## LiTbSe2 (space group R-3m, no. 166), (11-20) surface, 8.1 Å thick film
HSE06 results
magnetic moment: 1.50 μB per atom

## U2CrN3 (space group Immm), (010) surface, 5.5 Å film
PBEsol results
remark: doubtful
magnetic moment: 0.77 μB per atom